Relaxed structures from a DFT study of Te on As's site next to a vacancy of Ga in GaAs (F-43m)

They can include metastable forms and reference structures, such as a clean host or a free molecule. Learned potentials proposed many of the starting structures, and made any amorphous part.

A periodic cell (As127Ga127Te), relaxed in r2SCAN:
255
Lattice="-11.3357 11.3357 11.3357 11.3357 -11.3357 11.3357 11.3357 11.3357 -11.3357" pbc="T T T"
Ga 11.337 8.503 -8.501
Ga 8.502 11.337 -8.502
As 7.083 7.083 -7.082
As 12.753 7.084 -7.081
As 9.918 9.918 -7.083
As 7.083 12.753 -7.081
Ga 11.335 5.665 -5.667
Ga 8.5 8.5 -5.669
As 9.918 7.083 -4.252
As 7.081 9.916 -4.252
As 4.249 12.753 -4.25
As 12.753 4.249 -4.25
Ga 8.499 5.663 -2.84
Ga 14.173 5.666 -2.835
Ga 5.661 8.495 -2.841
Ga 11.337 8.499 -2.839
Ga 8.497 11.336 -2.839
Ga 5.664 14.174 -2.836
As 1.424 1.427 -1.409
As 7.084 1.418 -1.416
As 12.752 1.417 -1.415
As 18.419 1.416 -1.408
As 4.25 4.248 -1.416
As 9.916 4.245 -1.423
As 15.589 4.25 -1.417
As 7.08 7.08 -1.424
As 12.756 7.088 -1.417
As 4.242 9.914 -1.426
As 9.919 9.92 -1.425
As 1.417 12.753 -1.417
As 7.085 12.755 -1.417
As 4.247 15.594 -1.42
Ga 5.665 0.004 -0.001
Ga 11.337 -0.002 0.004
Ga 17.005 -0.001 0.005
Ga 2.834 2.834 0.004
Ga 8.501 2.831 0
Ga 14.171 2.834 0.001
Ga 0.001 5.661 -0.002
Ga 5.664 5.664 -0.003
Ga 11.338 5.658 -0.014
Ga 2.828 8.496 -0.005
Ga 8.499 8.5 -0.02
Ga -0.001 11.335 0
Ga 5.654 11.337 -0.016
Ga 11.334 11.33 0
Ga 2.831 14.174 -0.002
As 1.417 -1.415 1.421
As 7.086 -1.42 1.419
As 12.751 -1.42 1.423
As 18.417 -1.418 1.424
As -1.417 1.417 1.419
As 4.254 1.418 1.423
As 9.92 1.417 1.419
As 15.585 1.418 1.422
As 7.084 4.25 1.416
As 1.417 4.252 1.422
As 12.753 4.255 1.419
As -1.417 7.083 1.417
As 4.246 7.082 1.414
As 9.908 7.071 1.395
As 1.416 9.917 1.416
As 7.065 9.906 1.393
As -1.417 12.751 1.419
As 4.252 12.754 1.416
As 1.417 15.593 1.414
As -1.418 18.422 1.423
Ga 5.674 -2.839 2.837
Ga 11.339 -2.843 2.84
Ga 17.001 -2.837 2.838
Ga 2.837 -0.002 2.835
Ga 8.503 0 2.836
Ga 14.169 -0.002 2.838
Ga -0.002 2.834 2.834
Ga 5.67 2.833 2.837
Ga 11.337 2.835 2.835
Ga 17.004 2.834 2.836
Ga -2.836 5.672 2.836
Ga 2.831 5.668 2.837
Ga 8.502 5.662 2.834
Ga 14.174 5.672 2.836
Ga 0 8.501 2.834
Ga 5.654 8.502 2.832
Ga 11.378 8.456 2.762
Ga -2.839 11.338 2.838
Ga 2.831 11.336 2.832
Ga 8.445 11.374 2.764
Ga -0.004 14.173 2.833
Ga 5.668 14.171 2.837
Ga -2.835 17.003 2.837
Ga 2.832 17.006 2.834
As 7.064 7.068 4.241
As 4.257 -1.42 4.254
As 9.919 -1.421 4.251
As 15.583 -1.42 4.254
As 1.416 1.415 4.252
As 7.088 1.417 4.254
As 12.753 1.418 4.253
As 4.245 4.245 4.251
As -1.419 4.254 4.254
As 9.921 4.253 4.253
As 15.586 4.254 4.254
As 1.416 7.086 4.253
As 12.762 7.095 4.259
As -1.419 9.919 4.25
As 4.248 9.921 4.252
As 1.417 12.754 4.25
As 7.091 12.76 4.264
As -1.418 15.585 4.253
As 4.251 15.586 4.254
Te 10.059 10.061 4.401
Ga 2.842 -2.841 5.668
Ga 8.508 -2.841 5.672
Ga 14.166 -2.843 5.667
Ga -0.001 -0.001 5.666
Ga 5.672 -0.001 5.671
Ga 11.335 -0.002 5.667
Ga 17 -0.002 5.668
Ga -2.841 2.841 5.666
Ga 2.832 2.831 5.669
Ga 8.503 2.836 5.67
Ga 14.167 2.838 5.671
Ga 0 5.669 5.67
Ga 5.656 5.658 5.671
Ga 11.33 5.681 5.667
Ga 8.435 8.448 5.711
Ga -2.837 8.506 5.671
Ga 2.833 8.502 5.67
Ga -0.002 11.335 5.668
Ga 5.674 11.328 5.669
Ga -2.84 14.166 5.667
Ga 2.835 14.167 5.671
As 4.265 -4.263 7.085
As 9.924 -4.261 7.084
As 15.582 -4.26 7.084
As 1.421 -1.419 7.085
As 7.09 -1.419 7.084
As 12.749 -1.422 7.082
As -1.42 1.421 7.085
As 4.253 1.417 7.085
As 9.922 1.418 7.085
As -4.263 4.265 7.085
As 1.418 4.251 7.086
As 7.088 4.254 7.086
As 12.75 4.259 7.084
As -1.416 7.087 7.085
As 4.251 7.088 7.088
As 9.926 7.09 7.106
As -4.253 9.924 7.084
As 1.417 9.92 7.088
As 7.084 9.932 7.114
As -1.419 12.749 7.084
As 4.255 12.751 7.086
As -4.254 15.584 7.084
Ga 8.51 -5.682 8.5
Ga 14.159 -5.688 8.491
Ga 5.675 -2.837 8.499
Ga 11.334 -2.841 8.502
Ga 2.835 0.002 8.502
Ga 8.505 0 8.502
Ga 14.163 -0.002 8.497
Ga 0.003 2.833 8.502
Ga 5.671 2.836 8.502
Ga 11.337 2.838 8.502
Ga -2.836 5.673 8.499
Ga 2.835 5.669 8.503
Ga 8.504 5.669 8.51
Ga 14.162 5.688 8.496
Ga -5.677 8.512 8.498
Ga 0.001 8.5 8.507
Ga 5.663 8.507 8.511
Ga 11.353 8.572 8.473
Ga -2.836 11.333 8.505
Ga 2.835 11.337 8.504
Ga 8.549 11.388 8.483
Ga -5.677 14.163 8.496
Ga 0 14.165 8.499
Ga 5.679 14.166 8.502
As 9.923 -7.094 9.919
As 7.089 -4.255 9.917
As 12.752 -4.259 9.915
As 4.258 -1.416 9.914
As 9.919 -1.419 9.919
As 1.418 1.417 9.921
As 7.089 1.418 9.917
As 9.921 4.25 9.923
As -1.415 4.254 9.916
As 4.254 4.253 9.916
As -4.253 7.087 9.919
As 1.418 7.08 9.924
As 7.085 7.088 9.923
As 12.748 7.105 9.91
As -7.089 9.924 9.919
As -1.416 9.916 9.923
As 4.245 9.92 9.927
As 9.907 9.922 9.929
Ga 8.503 -8.501 11.334
Ga 5.669 -5.666 11.336
Ga 2.837 -2.823 11.332
Ga 8.502 -2.835 11.337
Ga 5.669 0.005 11.336
Ga -2.825 2.835 11.333
Ga 2.84 2.838 11.338
Ga 8.502 2.834 11.339
Ga -5.668 5.669 11.335
Ga 0.005 5.656 11.346
Ga 5.668 5.669 11.337
Ga 11.331 5.681 11.33
Ga -8.504 8.509 11.333
Ga -2.832 8.498 11.34
Ga 2.832 8.499 11.342
Ga 8.501 8.505 11.341
As 4.254 1.419 12.748
As 7.083 -7.082 12.757
As 4.25 -4.244 12.753
As 1.445 -1.391 12.755
As 7.083 -1.416 12.753
As -1.394 1.434 12.757
As -4.245 4.246 12.755
As 1.417 4.233 12.764
As 7.088 4.253 12.753
As -7.083 7.085 12.755
As -1.414 7.074 12.759
As 4.25 7.083 12.756
Ga 5.656 -2.819 14.175
Ga 2.789 0.1 14.222
Ga 0.086 2.762 14.239
Ga 5.662 2.839 14.166
Ga -2.817 5.644 14.181
Ga 2.837 5.655 14.17
As 7.079 -4.241 15.587
As 4.233 -1.391 15.576
As 7.078 1.417 15.587
As -1.392 4.214 15.591
As 4.248 4.243 15.59
As -4.239 7.072 15.589
As 1.416 7.072 15.589
As 1.304 1.268 15.749
Ga 2.786 2.777 16.932
Ga 5.649 -5.643 17
Ga 2.774 -2.739 17.014
Ga 5.649 0.007 17.009
Ga -2.743 2.757 17.038
Ga -5.646 5.647 17.003
Ga 0.009 5.641 17.012
Ga 5.662 5.659 16.999
As 4.22 -4.212 18.414
As 1.321 -1.283 18.371
As -1.282 1.283 18.37
As 4.238 1.429 18.419
As -4.217 4.215 18.417
As 1.424 4.22 18.418
Ga 2.803 -0.007 19.812
Ga -0.029 2.788 19.805
Ga 0.003 0.004 22.663

A periodic cell (As127Ga127Te, net moment 2 μB), relaxed in HSE06:
255
Lattice="-11.3671 11.3671 11.3671 11.3671 -11.3671 11.3671 11.3671 11.3671 -11.3671" pbc="T T T"
Ga 11.369 8.528 -8.527
Ga 8.528 11.369 -8.527
As 7.104 7.104 -7.105
As 12.788 7.106 -7.104
As 9.946 9.946 -7.105
As 7.106 12.788 -7.105
Ga 5.682 5.682 -5.682
Ga 11.369 5.683 -5.684
Ga 8.525 8.525 -5.684
Ga 5.683 11.369 -5.684
Ga 11.366 11.366 -5.684
As 7.106 4.263 -4.263
As 12.789 4.262 -4.263
As 4.263 7.106 -4.263
As 9.948 7.105 -4.264
As 7.105 9.948 -4.264
As 4.262 12.789 -4.263
Ga 5.685 2.843 -2.841
Ga 2.842 5.686 -2.841
Ga 8.526 5.683 -2.846
Ga 14.213 5.682 -2.843
Ga 5.682 8.527 -2.846
Ga 11.37 8.524 -2.844
Ga 8.524 11.369 -2.844
Ga 5.681 14.213 -2.843
As 1.43 1.43 -1.419
As 7.106 1.42 -1.42
As 12.789 1.421 -1.421
As 4.264 4.264 -1.419
As 9.945 4.256 -1.428
As 15.635 4.26 -1.424
As 1.42 7.106 -1.42
As 7.101 7.102 -1.426
As 12.791 7.104 -1.421
As 4.255 9.945 -1.428
As 9.947 9.947 -1.425
As 1.42 12.789 -1.422
As 7.104 12.791 -1.421
As 4.26 15.635 -1.424
Ga 0.007 0.007 -0.008
Ga 5.682 0.002 -0.001
Ga 11.368 -0.001 0
Ga 2.842 2.843 0.002
Ga 8.526 2.838 -0.001
Ga 14.213 2.841 -0.002
Ga 0.001 5.682 -0.001
Ga 5.682 5.682 -0.001
Ga 11.37 5.671 -0.013
Ga 2.837 8.527 -0.001
Ga 8.523 8.524 -0.015
Ga -0.001 11.369 0
Ga 5.67 11.371 -0.013
Ga 11.364 11.363 0.003
Ga 2.84 14.213 -0.002
As 1.421 -1.42 1.419
As 7.104 -1.422 1.421
As 12.788 -1.421 1.422
As 18.474 -1.421 1.42
As -1.419 1.42 1.419
As 4.263 1.42 1.423
As 9.947 1.42 1.421
As 15.638 1.42 1.414
As 1.42 4.263 1.423
As 7.101 4.257 1.418
As 12.79 4.263 1.421
As -1.422 7.104 1.421
As 4.256 7.102 1.418
As 9.931 7.083 1.399
As 1.419 9.948 1.421
As 7.082 9.932 1.399
As -1.421 12.788 1.422
As 4.262 12.791 1.421
As 1.42 15.639 1.413
As -1.421 18.474 1.42
Ga 5.684 -2.843 2.841
Ga 11.369 -2.844 2.844
Ga 17.051 -2.842 2.841
Ga 2.841 -0.002 2.841
Ga 8.525 -0.001 2.842
Ga 14.214 0 2.838
Ga -0.002 2.841 2.841
Ga 5.682 2.838 2.843
Ga 11.369 2.84 2.841
Ga 17.054 2.841 2.84
Ga -2.843 5.684 2.841
Ga 2.837 5.683 2.843
Ga 8.523 5.669 2.84
Ga 14.214 5.681 2.844
Ga -0.002 8.526 2.842
Ga 5.668 8.524 2.84
Ga 11.402 8.462 2.779
Ga -2.844 11.369 2.844
Ga 2.839 11.37 2.84
Ga 8.461 11.402 2.778
Ga -0.001 14.214 2.838
Ga 5.681 14.214 2.844
Ga -2.842 17.051 2.841
Ga 2.841 17.054 2.84
As 7.082 7.083 4.249
As 7.107 -4.264 4.262
As 12.787 -4.265 4.264
As 4.264 -1.422 4.263
As 9.946 -1.422 4.262
As 15.631 -1.42 4.262
As 1.418 1.418 4.262
As 7.104 1.42 4.264
As 12.791 1.421 4.261
As -1.422 4.264 4.263
As 4.255 4.256 4.262
As 9.946 4.259 4.264
As 15.632 4.261 4.263
As -4.264 7.107 4.262
As 1.419 7.105 4.264
As 12.799 7.104 4.27
As -1.423 9.946 4.262
As 4.257 9.948 4.264
As -4.265 12.788 4.264
As 1.42 12.791 4.262
As 7.104 12.799 4.27
As -1.42 15.631 4.262
As 4.261 15.633 4.263
Te 10.084 10.084 4.403
Ga 11.374 -5.692 5.69
Ga 2.847 -2.846 5.683
Ga 8.528 -2.844 5.685
Ga 14.208 -2.843 5.682
Ga 5.683 -0.001 5.685
Ga 11.366 0 5.682
Ga -2.846 2.847 5.683
Ga 2.837 2.837 5.685
Ga 8.523 2.84 5.686
Ga 14.208 2.844 5.684
Ga -0.002 5.684 5.685
Ga 5.67 5.671 5.688
Ga 11.363 5.686 5.68
Ga -2.844 8.528 5.685
Ga 2.839 8.524 5.686
Ga 8.46 8.462 5.72
Ga -5.692 11.374 5.69
Ga -0.001 11.366 5.682
Ga 5.685 11.364 5.681
Ga -2.843 14.209 5.682
Ga 2.843 14.209 5.684
As 12.797 -7.102 7.114
As 4.272 -4.27 7.104
As 9.948 -4.265 7.104
As 1.424 -1.422 7.104
As 7.106 -1.421 7.104
As 12.785 -1.421 7.102
As -1.422 1.424 7.104
As 4.262 1.421 7.106
As 9.945 1.421 7.107
As -4.27 4.271 7.104
As 1.42 4.262 7.106
As 7.104 4.263 7.108
As 12.787 4.267 7.103
As -1.422 7.106 7.104
As 4.262 7.105 7.108
As 9.952 7.104 7.116
As -4.265 9.948 7.104
As 1.42 9.945 7.108
As 7.103 9.954 7.116
As -7.103 12.797 7.113
As -1.422 12.786 7.102
As 4.266 12.787 7.104
Ga 8.53 -5.69 8.524
Ga 5.687 -2.844 8.524
Ga 11.365 -2.843 8.525
Ga 2.841 0.001 8.527
Ga 8.521 0 8.53
Ga 14.204 0.001 8.521
Ga 0.001 2.841 8.527
Ga 5.681 2.841 8.53
Ga 11.368 2.844 8.524
Ga -2.844 5.687 8.525
Ga 2.84 5.681 8.53
Ga 8.527 5.681 8.532
Ga 14.205 5.695 8.522
Ga -5.69 8.53 8.524
Ga -0.001 8.521 8.53
Ga 5.68 8.528 8.532
Ga 11.384 8.587 8.484
Ga -2.843 11.365 8.525
Ga 2.843 11.368 8.525
Ga 8.586 11.385 8.485
Ga 0 14.204 8.521
Ga 5.695 14.205 8.522
As 9.95 -7.107 9.945
As 7.106 -4.265 9.945
As 4.266 -1.421 9.944
As 9.945 -1.42 9.947
As -1.421 4.266 9.945
As 9.947 4.261 9.949
As -4.265 7.107 9.945
As 7.104 7.105 9.948
As 12.784 7.127 9.926
As -1.421 9.946 9.947
As 4.26 9.947 9.95
As 9.949 9.949 9.945
As -7.106 9.95 9.944
As 7.126 12.784 9.926
As 1.42 1.419 9.95
As 7.097 1.42 9.955
As 4.26 4.26 9.952
As 1.42 7.097 9.955
Ga 8.53 -8.526 11.361
Ga 5.685 -5.685 11.366
Ga 2.848 -2.84 11.365
Ga 8.524 -2.842 11.367
Ga 5.672 -0.001 11.381
Ga -2.839 2.848 11.365
Ga 2.838 2.838 11.378
Ga 8.523 2.841 11.371
Ga -5.684 5.685 11.366
Ga -0.002 5.672 11.381
Ga 5.683 5.682 11.369
Ga 11.366 5.698 11.356
Ga -8.526 8.53 11.36
Ga -2.842 8.525 11.367
Ga 2.84 8.523 11.371
Ga 8.528 8.528 11.364
Ga 5.698 11.366 11.356
As 7.106 -7.106 12.786
As 4.264 -4.262 12.788
As 1.432 -1.414 12.788
As 7.103 -1.421 12.79
As -1.414 1.432 12.788
As 4.242 1.417 12.81
As 1.417 4.243 12.81
As -4.262 4.264 12.788
As 7.102 4.261 12.79
As -7.106 7.107 12.785
As -1.421 7.103 12.79
As 4.261 7.102 12.79
Ga 5.68 -2.839 14.212
Ga 5.677 2.841 14.213
Ga -2.839 5.68 14.212
Ga 2.84 5.677 14.214
Ga 2.8 0.018 14.27
Ga 0.018 2.801 14.27
As 4.261 -1.418 15.632
As -1.418 4.261 15.633
As 4.261 4.261 15.634
As 1.36 1.361 15.753
Ga 5.672 -5.669 17.049
Ga 2.825 2.826 17.046
Ga -5.669 5.672 17.049
Ga 2.801 -2.78 17.068
Ga -2.78 2.801 17.068
As 1.361 -1.298 18.411
As -1.299 1.361 18.412
As 4.242 -4.24 18.467
As -4.241 4.242 18.468
Ga 2.826 -0.005 19.876
Ga -0.005 2.826 19.876

A periodic cell (As127Ga127Te, charge -1, net moment 1 μB), relaxed in r2SCAN:
255
Lattice="-11.3357 11.3357 11.3357 11.3357 -11.3357 11.3357 11.3357 11.3357 -11.3357" pbc="T T T"
As 12.751 7.089 -7.086
As 9.918 9.919 -7.089
As 7.088 12.751 -7.086
Ga 11.338 5.669 -5.669
Ga 8.502 8.503 -5.67
Ga 5.669 11.338 -5.669
As 12.753 4.251 -4.251
As 9.919 7.085 -4.251
As 7.085 9.919 -4.251
As 4.25 12.753 -4.251
As 7.083 4.249 -4.249
As 4.248 7.082 -4.249
Ga 17.013 2.839 -2.827
Ga 8.5 5.666 -2.837
Ga 14.17 5.668 -2.832
Ga 5.665 8.499 -2.837
Ga 11.336 8.501 -2.832
Ga 8.501 11.337 -2.832
Ga 5.668 14.171 -2.832
Ga 2.838 17.015 -2.828
As 7.082 1.415 -1.416
As 12.754 1.417 -1.417
As 4.246 4.246 -1.419
As 9.916 4.243 -1.423
As 15.585 4.252 -1.414
As 7.081 7.082 -1.418
As 12.753 7.085 -1.415
As 4.242 9.917 -1.423
As 9.919 9.92 -1.415
As 1.417 12.754 -1.417
As 7.084 12.754 -1.415
As 4.251 15.586 -1.414
Ga 11.336 -0.001 0
Ga 2.815 2.815 -0.023
Ga 8.499 2.828 -0.002
Ga 14.17 2.836 0.003
Ga 5.66 5.661 -0.005
Ga 11.337 5.654 -0.009
Ga 2.827 8.499 -0.002
Ga 8.5 8.501 -0.006
Ga -0.001 11.336 -0.001
Ga 5.653 11.337 -0.009
Ga 11.333 11.333 0.013
Ga 2.835 14.171 0.002
As 7.085 -1.417 1.419
As 12.753 -1.416 1.419
As 4.245 1.416 1.409
As 9.919 1.415 1.418
As 15.592 1.416 1.413
As 1.415 4.245 1.409
As 7.08 4.246 1.415
As 12.755 4.252 1.422
As -1.417 7.085 1.419
As 4.245 7.08 1.415
As 9.909 7.062 1.4
As 1.415 9.919 1.418
As 7.062 9.909 1.401
As -1.416 12.753 1.419
As 4.251 12.755 1.422
As 1.416 15.595 1.412
Ga 5.669 -2.836 2.836
Ga 11.339 -2.837 2.838
Ga 2.831 -0.004 2.826
Ga 8.501 -0.004 2.835
Ga 14.173 0.002 2.832
Ga 19.842 0.004 2.825
Ga -0.004 2.831 2.826
Ga 5.66 2.826 2.829
Ga 11.335 2.833 2.834
Ga 17.006 2.834 2.835
Ga -2.836 5.669 2.836
Ga 2.826 5.661 2.829
Ga 8.499 5.655 2.835
Ga 14.172 5.669 2.847
Ga 11.379 8.432 2.785
Ga -0.004 8.502 2.835
Ga 5.654 8.5 2.835
Ga -2.837 11.339 2.837
Ga 2.832 11.336 2.834
Ga 8.431 11.379 2.785
Ga 0.002 14.175 2.831
Ga 5.669 14.172 2.848
Ga 2.834 17.006 2.835
Ga 0.003 19.843 2.825
As 18.42 -4.251 4.249
As 4.249 -1.416 4.25
As 15.59 -1.417 4.249
As 1.414 1.414 4.247
As -1.416 4.249 4.25
As 4.245 4.245 4.249
As 7.071 7.072 4.243
As -1.417 15.59 4.249
As 7.084 -4.252 4.254
As 12.751 -4.254 4.255
As 9.919 -1.419 4.253
As 7.082 1.416 4.251
As 12.754 1.418 4.252
As 9.92 4.248 4.255
As 15.592 4.248 4.255
As -4.251 7.084 4.253
As 1.416 7.083 4.251
As 12.783 7.09 4.275
As -1.419 9.919 4.253
As 4.247 9.92 4.255
As -4.254 12.752 4.255
As 1.417 12.755 4.252
As 7.089 12.783 4.276
As 4.247 15.593 4.254
Te 10.068 10.068 4.379
Ga 5.669 -5.668 5.676
Ga 2.833 -2.832 5.669
Ga 8.505 -2.841 5.672
Ga 14.171 -2.837 5.665
Ga -0.001 -0.001 5.667
Ga 5.666 -0.002 5.668
Ga 11.334 -0.001 5.668
Ga -2.832 2.833 5.669
Ga 2.829 2.829 5.667
Ga 8.498 2.833 5.669
Ga 14.168 2.839 5.672
Ga -5.668 5.67 5.675
Ga -0.002 5.666 5.668
Ga 5.658 5.659 5.67
Ga 11.334 5.68 5.663
Ga -2.84 8.505 5.672
Ga 2.832 8.498 5.669
Ga 8.45 8.452 5.716
Ga -0.001 11.335 5.668
Ga 5.679 11.334 5.663
Ga -2.836 14.172 5.666
Ga 2.839 14.168 5.672
As 7.081 -7.081 7.086
As 12.74 -7.1 7.102
As 9.919 -4.259 7.086
As 4.248 -4.247 7.086
As 1.416 -1.414 7.087
As 7.086 -1.417 7.085
As 12.75 -1.419 7.083
As -1.415 1.416 7.087
As 4.251 1.418 7.087
As 9.917 1.418 7.088
As -4.247 4.248 7.086
As 1.417 4.251 7.087
As 7.087 4.255 7.089
As 12.752 4.259 7.086
As -7.081 7.082 7.086
As -1.417 7.086 7.085
As 4.254 7.088 7.089
As 9.944 7.098 7.104
As -4.259 9.919 7.087
As 1.418 9.918 7.088
As 7.097 9.945 7.105
As -7.096 12.742 7.102
As -1.419 12.751 7.083
As 4.259 12.753 7.087
Ga 11.421 8.599 8.427
Ga 8.594 11.426 8.429
Ga 8.498 -5.675 8.51
Ga 14.158 -5.68 8.496
Ga 5.67 -2.834 8.503
Ga 11.332 -2.84 8.5
Ga 2.833 0.002 8.507
Ga 8.5 -0.001 8.505
Ga 14.164 0 8.498
Ga 0.002 2.833 8.507
Ga 5.668 2.836 8.506
Ga 11.338 2.839 8.5
Ga -2.834 5.67 8.503
Ga 2.835 5.668 8.506
Ga 8.514 5.677 8.502
Ga -5.675 8.498 8.51
Ga -0.001 8.499 8.506
Ga 5.675 8.515 8.502
Ga -2.84 11.332 8.501
Ga 2.839 11.338 8.501
Ga -5.677 14.16 8.497
Ga 0 14.165 8.498
As 9.922 -7.088 9.916
As 12.75 -4.254 9.919
As 7.083 -4.248 9.922
As 4.254 -1.415 9.918
As 9.918 -1.418 9.92
As 1.416 1.416 9.927
As 7.081 1.418 9.925
As 4.249 4.249 9.927
As -1.415 4.254 9.919
As 9.921 4.253 9.922
As -4.248 7.084 9.923
As 1.417 7.08 9.927
As 7.09 7.091 9.916
As 12.748 7.108 9.897
As -7.089 9.923 9.915
As -1.418 9.918 9.921
As 4.252 9.921 9.922
As 9.932 9.935 9.879
As 7.103 12.749 9.901
Ga 8.5 -8.498 11.326
Ga 5.666 -5.666 11.341
Ga 11.327 -5.674 11.331
Ga 2.841 -2.833 11.336
Ga 8.499 -2.833 11.34
Ga 5.662 -0.001 11.349
Ga -2.833 2.841 11.336
Ga 8.502 2.836 11.338
Ga -5.666 5.666 11.341
Ga 5.672 5.672 11.335
Ga 11.343 5.686 11.321
Ga -8.498 8.501 11.326
Ga -2.833 8.498 11.341
Ga 2.835 8.503 11.339
Ga 8.524 8.524 11.307
Ga -5.674 11.328 11.331
Ga 5.683 11.344 11.323
Ga 2.83 2.83 11.353
Ga -0.001 5.66 11.35
As 9.921 -9.92 12.742
As 9.919 7.094 12.742
As -9.921 9.921 12.742
As 7.093 9.92 12.742
As 7.085 -7.085 12.754
As 4.252 -4.25 12.759
As 1.432 -1.416 12.753
As 7.083 -1.417 12.759
As -1.416 1.431 12.753
As 4.239 1.41 12.772
As 1.41 4.236 12.775
As -4.251 4.251 12.759
As 7.083 4.252 12.755
As -7.085 7.086 12.754
As -1.418 7.082 12.76
As 4.251 7.083 12.755
Ga 5.661 -2.828 14.183
Ga 2.809 0.003 14.23
Ga 0.004 2.804 14.233
Ga 5.661 2.833 14.177
Ga -2.827 5.658 14.185
Ga 2.833 5.661 14.178
Ga 8.505 5.674 14.163
Ga 5.674 8.505 14.163
As 4.243 -1.434 15.606
As -1.434 4.239 15.609
As 4.243 4.243 15.595
As 1.38 1.374 15.659
Ga 5.65 0.005 17.007
Ga 2.809 2.808 17.015
Ga 0.005 5.648 17.008
Ga 5.664 5.664 17.005
Ga 2.793 -2.774 17.101
Ga -2.775 2.79 17.106
As 1.313 -1.252 18.259
As -1.255 1.307 18.261
Ga 2.779 -0.074 19.786
Ga -0.08 2.777 19.786
As 1.413 1.415 21.22
Ga 0.006 0.006 22.642
